First-principles data

* Pt5InGe (space group #123), -0.75% (001) biaxial strain: DFT-PBEsol electronic DOS in a window of about ±0.2 eV centered on the Fermi energy 0.451 states/eV per atom, E(ε) − E(0) 1.627 meV/atom, mean in-plane stress (negative in compression) -2.201 GPa
* TaTi3C2Si2 (space group #25): DFT-r2SCAN lattice parameter along the a axis 3.031 angstrom, lattice constant b 5.696 angstrom, c-axis lattice parameter 6.412 angstrom, mass density 6.071 g cm⁻³, average nearest-neighbor distance 2.286 angstrom
* Cd2Ge3O8 (space group #12), ε_[100] = -2.4%, uniaxial: DFT-PBEsol (remark: doubtful) directional harmonic mean hole mass ⟨1/m_h*⟩⁻¹ 1.792 mₑ
* Au2InSn4 (space group #166): PET-OMAD-S (machine-learned potential) ΔE_f -0.11 eV/atom